Compound; Case; Method; Mean C–N distance (defect C to 2 N neighbours) [Å]
hexagonal boron nitride; pair made of a carbon dopant on a boron site and an aluminum dopant on a boron site (CB–AlB), q=0, site symmetry C1, expt. lattice; DFT (PBEsol); 1.375